## a single F adatom on bare GaAs(110)
r2SCAN+rVV10 results
d<sub>min</sub>(adatom–Ga) at the lowest-energy adsorption site: 1.77 angstrom
z<sub>ad</sub> − z<sub>top</sub>(clean) at the lowest-energy site: 1.11 angstrom
Bader charge in the most favourable adsorption site: -0.75 e
adatom local spin magnetic moment, magnitude, by Hirshfeld analysis at the energetically most favorable site: 0.00 μB